Calculations on WTi in I4/mmm, no. 139 with r2SCAN meta-GGA yield an average Bader charge of Ti of 1.04 e and an average Bader charge of W of -1.04 e.
Calculations on HfZr2C2 in Immm with r2SCAN meta-GGA yield an average Bader charge of Hf of 1.32 e, an average Bader charge of Zr of 1.56 e and an average Bader charge of C of -2.22 e.